Simulation summary

We ran r2SCAN+rVV10 on Pb$_2$BiTe$_3$I [R3m, rhombohedral] and found that its formation energy per atom is -0.41 eV per atom.
When the CrB-type HfAl (001) surface is calculated with r2SCAN meta-GGA, the surface energy is 1.92 J/m^2.
When ZnGa2GeAs4 [I-4] is calculated with r2SCAN meta-GGA, the calculated density is 5.29 g/cm^3, the energy above the convex hull of competing phases is 8 meV/atom and the E$_{coh}$ is 3.15 eV per atom.
When the Cs-Ba-Au compound CsBa$_2$Au$_5$ [Cmcm, orthorhombic] is calculated with r2SCAN meta-GGA, the V/N is 30.5 Å3/atom.
When the (10$\bar{1}$0) face of LaScGe (lanthanum scandium germanide) [P$\bar{6}$2m, hexagonal] is calculated with r2SCAN meta-GGA, the workfunction is 2.56 eV.
We ran r2SCAN meta-GGA on Zn$_2$W$_3$O$_8$ (zinc tungsten oxide) [P6$_3$mc, hexagonal] and found that its formation energy per atom is -1.99 eV per atom.
When PdAl3 [Cmcm] is calculated with DFT (PBEsol), the incompressibility is 103 GPa.
When the BaLaAlTiO$_6$ (110) surface [P4mm, tetragonal] is calculated with r2SCAN meta-GGA, the IP is 5.99 eV.
When CrNbMo2O10 [P21/m] is calculated with r2SCAN+U, the O₂ evolution overvoltage is 0.25 V, the free energy change from *OH to *O is 1.31 eV and the OH adsorption free energy is 1.48 eV.
When the (101) surface of Ba4AgHgGeSb [P4/mmm] is calculated with r2SCAN meta-GGA, the IP is 2.55 eV.
When the Hf-Zn-Bi compound Hf$_4$ZnBi$_2$ [I4/mmm, tetragonal] is calculated with r2SCAN+rVV10, the calculated density is 11.87 g/cm^3, the energy above the convex hull of competing phases is 87 meV/atom, the E$_{coh}$ is 4.98 eV per atom and the electronic density of states at the Fermi level N(E$_F$) is 0.62 per eV per atom.
When KLaTe2 [R-3m] is calculated with r2SCAN meta-GGA, the calculated lowest direct bandgap is 2.50 eV.
When the Pd-Pt-Bi compound PdPt$_3$Bi$_4$ [P$\bar{3}$m1, trigonal] is calculated with DFT (PBEsol), the formation energy per atom is -0.28 eV per atom.
When the (110) face of Hf$_2$Ni$_3$Si$_4$ (hafnium nickel silicide) [Cmce, orthorhombic] (spin-restricted) is calculated with r2SCAN meta-GGA, the workfunction is 4.48 eV.
When MgNi$_2$O$_4$ (magnesium nickel oxide) [P4$_1$22, tetragonal] is calculated with r2SCAN+U, the modulus of rigidity (G) is 68 GPa and the elastic modulus is 181 GPa.
When the (10-12) surface of BiAlTeO6 [P-31c] is calculated with r2SCAN meta-GGA, the surface energy is 0.93 J/m^2.
When MgMnO$_3$ (magnesium manganese oxide) [C2/m, monoclinic] is calculated with HSE06 hybrid DFT, the calculated lowest direct bandgap is 2.91 eV, the calculated density is 4.07 g/cm^3 and the energy above the convex hull of competing phases is 90 meV/atom.
We ran HSEsol on Zn$_{29}$PtTe$_{24}$S$_6$ [C2, monoclinic] and found that its calculated density is 5.70 g/cm^3 and its energy above the convex hull of competing phases is 64 meV/atom.
We ran r2SCAN meta-GGA on the (112) surface of LaRhSi3 [I4mm] and found that its surface energy is 1.28 J/m^2.
When BeInGeN$_3$ [Cc, monoclinic] is calculated with HSE06 hybrid DFT, the calculated energy band gap is 3.05 eV.
When Ga$_5$O$_6$N [P6$_3$mc, hexagonal] is calculated with r2SCAN+rVV10, the V/N is 12.4 Å3/atom.
We ran r2SCAN+U on Co$_6$O$_7$(OH)$_5$ [P2$_1$/m, monoclinic] and found that its calculated density is 5.33 g/cm^3 and its energy above the convex hull of competing phases is 25 meV/atom.
When F on O's site in GaAl(BO3)2 [R-3] is calculated with the study of a defect in DD-RSH-CAM (with r2SCAN's lattice and size correction), the DD-RSH-CAM donor transition level below the conduction band minimum is 1.74 eV, the acceptor charge transition level (CTL) of the defect above E$_V$ in DD-RSH-CAM is 7.37 eV and the distance of the deepest charge transition level from the closer band edge, calculated with DD-RSH-CAM is 1.74 eV.
In experiments on Fe2O3 (R-3c), the saturation moment per atom is 0.002 μB (α (hematite), in a saturating field, along perpendicular to [111], weak ferromagnetic moment of canted antiferromagnet). When alpha-diiron trioxide is calculated with r2SCAN meta-GGA, the net spin moment is 0.00 Bohr magnetons per atom.
We ran a fit to the RPA's screening (on r2SCAN's bands) on BaLa$_2$O$_4$ (barium lanthanum oxide) [P1, triclinic] and found that its range-separation parameter μ is 1.31 Å⁻¹.
When GdIn$_7$Se$_{20}$ (gadolinium indium selenide) [P2$_1$, monoclinic] is calculated with r2SCAN+rVV10 (remark: the magnetic order is undecided), the net spin moment is 0.25 Bohr magnetons per atom.
We ran HSE06, as a correction to r2SCAN+rVV10 on the Ba$_2$Sr$_2$ZrW$_3$O$_6$N$_6$ (010) surface [Cc, monoclinic] and found that its ionization energy (HSE06) is 1.66 eV and its depth of the HSE06 conduction band minimum below the vacuum level is -0.11 eV.
When ordered CdTe$_{0.75}$S$_{0.25}$ [Pmm2, orthorhombic] is calculated with r2SCANh, the formation energy per atom is -0.65 eV per atom.
We ran r2SCAN meta-GGA on the (100) surface of ScP2O2N3 [P21/c] and found that its IP is 4.60 eV.
We ran r2SCAN+rVV10 on CsAsS [R$\bar{3}$, rhombohedral] and found that its incompressibility is 15 GPa.
We ran r2SCAN+rVV10 on LiGdHg16Be2Se20 [P-4] and found that its calculated density is 7.53 g/cm^3, its energy above the convex hull of competing phases is 66 meV/atom and its E$_{coh}$ is 2.40 eV per atom.
We ran r2SCAN+rVV10 on ordered Cd$_{0.25}$Zn$_{0.75}$O [Cm, monoclinic] and found that its calculated density is 6.09 g/cm^3, its energy above the convex hull of competing phases is 37 meV/atom and its E$_{coh}$ is 3.74 eV per atom.